Calculated properties

[a mean-field microkinetic model on optB88-vdW//rev-vdW-DF2 (worse than guessing on published processes)] Mo(C6H6)2/Si2Cl6/H2 thermal ALD of MoSi2 on Mo/Si-terminated tetragonal MoSi2(110), doses: 10 Pa for 2 s then 100 Pa for 10 s then 100 Pa for 10 s, with 5 s purges (remark: this model missed its lab check; the model has no sink for the precursor's carbon, so any that stays limits growth; some by-products' volatility is assumed; no growth of MoSi2, with solid C favoured; that may be false, as this functional puts deposition too far uphill; a gap in growth may be false, as a full layer can jam in the model): net areal density of Mo atoms added per cycle at 400 °C = 0.00 atoms/nm², net areal density of Si atoms added per cycle at 400 °C = 0.00 atoms/nm²
[r2SCAN ΔSCF] low-density amorphous InGaZnO4 (5.53 g/cm³), Ga atom (neighbours O at 1.83, 1.88 and 1.94 Å; H at 1.56 Å; nearest metal Zn at 3.02 Å; 1.56 Å from the defect) at an O vacancy with one H 2.7 Å away (charge -1; as H on metal; the missing O was bonded to 1 Ga and 2 Zn; the metals nearest to the vacant site are Ga at 1.4 Å, Zn at 1.8 Å, Ga at 2.9 Å, Zn at 3.4 Å and Ga at 3.7 Å) (remark: not checked against measurements; a learned potential made the glass; metals trap two of the electrons, and in HSE06 such forms are almost never as stable as charge +1; without the cell's charged background, about 0.2 eV higher per unit of positive charge): Ga 2p core-level binding energy shift relative to the Ga average in the defect-free film = -0.14 eV
[r²SCAN] Pca2₁ ZrO2 with Ba on 3.12% and W on 3.12% of the cation sites, fully relaxed, one Zr30BaWO64 SQS, uniform shift-across (SA) switching path through Pbcm, O passing through the cation planes (remark: the same calculation in r2SCAN+rVV10 missed its lab check; real films switch at far lower fields): intrinsic coercive field from the maximum slope of the switching path, forward = 14.5 MV/cm, theoretical intrinsic coercivity from the steepest slope of the polarization-reversal path, backward = 13.8 MV/cm
[G₀W₀@r2SCAN + r2SCAN relaxation energies] ordered Hf0.5Zr0.5O2 in P-1, point defect Rh_Zr, atomically ordered alloy (remark: less sure for a partly filled d or f shell; the host's gap may be too narrow; not converged with the cell's size; not checked against measurements): (0/-) CTL above the VBM = 2.06 eV, (-/3-) CTL above the VBM = 4.28 eV
[HSE06] 4H-SiC, Ti_Si–O_C center, 4H polytype, charge -1, spin 1/2, on the hexagonal site of C and the quasi-cubic site of Si, about Cs symmetry, nucleus: O with 2 Si at 1.68 Å and 1 Ti at 2.04 Å, part of the defect, 2.04 Å from the atom with the most spin (remark: the sign means little, as η is near 1): ¹⁷O quadrupole coupling constant = 6.26 MHz, EFG asymmetry parameter η = 0.96
[BEEF-vdW on rev-vdW-DF2 geometries] bare (110) surface of NiAl, ordered monolayer of the phosphonic acid C7H9O3P (R-PO(OH)2 → RPO3H* + ½ H2, R = benzyl), coverage 3.46 molecules nm⁻², 2 per surface cell (remark: not checked against measurements): per-molecule reaction energy ΔE_r (from the uncoated surface and gaseous reactant, ΔE_r < 0 favorable) = -2.35 eV, work function Φ of the uncoated substrate = 4.91 eV
[HSE06] zircon (ZrSiO4), N_O–La_Zr center, energetically preferred configuration in each charge state (remark: the pair may not be bound; not checked against measurements): hydrostatic strain-induced shift in formation energy for charge state q = -2 at ΔV/V = -1.5%, with E_F at the valence band maximum = 458 meV, hydrostatic strain-induced shift in formation energy for charge state q = -2 at ΔV/V = +1.5%, with E_F at the valence band maximum = -454 meV, formation energy at -2% (001) biaxial strain relative to the unstrained crystal, charge state -2, Fermi level at the valence band maximum = 765 meV, formation energy at +2% (001) biaxial strain relative to the unstrained crystal, charge state -2, Fermi level at the valence band maximum = -690 meV, strain-induced shift in formation energy for the lowest-energy defect orientation, uniaxial stress along [100], -1% strain, q = -2, E_F = E_VBM = 172 meV, strain-induced shift in formation energy for the lowest-energy defect orientation, uniaxial stress along [100], +1% strain, q = -2, E_F = E_VBM = -174 meV
[r2SCAN with HSE06 band edges] Al7BN8 in Cm, point defect Nb_Al, ordered alloy, 4b site with 4 N nearest neighbors at an average distance of 1.90 Å, under the growth conditions most favorable for the defect, Δμ_Nb = -0.81 eV and Δμ_Al = -1.41 eV relative to the elemental phases (remark: the host itself is unstable; the chemical potentials are unsure; not checked against measurements): defect formation enthalpy with the Fermi energy at midgap = 1.64 eV
[PBEsol on r2SCAN geometries] Mo interstitial in a-TeO2, most stable site in each amorphous cell, cell-averaged (remark: not checked against measurements; a learned potential made the glass; a charge between them is left out, as it didn't stay on the guest): (4+/0) CTL above the VBM = 1.16 eV
[r2SCAN on r2SCAN+rVV10 geometries] bare Ta(110) slab, Cl atom (bonded to Hf, and to Ta of the surface; one of 2 alike) of intact adsorbed HfCl4, adsorbate coverage of 0.81 per nm² (remark: partly dissociated, with a bond stretched by over 18%): ground-state partial charge on Cl from Bader analysis = -0.71 e, q_Bader(Cl) with the core hole (hole charge included) = -0.10 e, ΔN_Bader of the adsorbate (core-hole state minus ground state, overestimates charge transfer) = 0.67
[HSE06] polar orthorhombic HfO2 in Pca2_1, Sr_Hf–F_O center, energetically preferred configuration in each charge state (remark: not checked against measurements): (-1/-3) charge transition level above the VBM at -1.5% hydrostatic volume change = 5.785 eV, (-1/-3) charge transition level above the VBM at +1.5% hydrostatic volume change = 5.724 eV, (-1/-3) charge transition level above the VBM at -2% biaxial strain in the (001) plane = 5.703 eV, (-1/-3) charge transition level above the VBM at +2% biaxial strain in the (001) plane = 5.749 eV, CTL (-1/-3) referenced to the valence band edge at -1% strain, uniaxial loading along [100] = 5.739 eV, CTL (-1/-3) referenced to the valence band edge at +1% strain, uniaxial loading along [100] = 5.764 eV
[transition-state theory on r2SCAN+rVV10] F-terminated Si0.5Ge0.5(100)-(2×1) with one F per dimer atom, etch step (*Ge)(*Si)GeF2 + HF(g) → (*Ge)GeF3 + *SiH (HF breaking the Ge-Si back bond; once the site has reacted with 1 F2), Ge with initial-state bonds to F at 1.72 and 1.78 Å, to Si at 2.40 Å and to Ge at 2.43 Å, 2.40 Å bond cleaving, in a 1.22 nm² cell (remark: this method missed its lab check on barriers; one random arrangement of the alloy): log10(r/s⁻¹) for barrier crossing per vacant site from the gas at 1 Torr and 25 °C = -18.9, log10(r/s⁻¹) for barrier crossing per vacant site from the gas at 1 Torr and 250 °C = -9.6, log10(r/s⁻¹) for barrier crossing per vacant site from the gas at 1 Torr and 600 °C = -4.6, base-10 logarithm of the first-order rate constant in s⁻¹ for reaction of the adsorbed reactant at 25 °C = -17.6, base-10 logarithm of the first-order rate constant in s⁻¹ for reaction of the adsorbed reactant at 250 °C = -4.6, base-10 logarithm of the first-order rate constant in s⁻¹ for reaction of the adsorbed reactant at 600 °C = 2.4